According to r²SCAN+rVV10 shifted to the HSE06 gap, RbSrYCl6 in P-31c has an onset of direct absorption at 1 per μm of 6.88 eV, a calculated onset above band gap of 0.04 eV, an onset of direct absorption at 10 per μm of 6.95 eV, a direct absorption at 589 nm of 0.00 per μm and an efficiency of an ideal solar cell 0.5 μm thick by direct absorption of 0.0 %.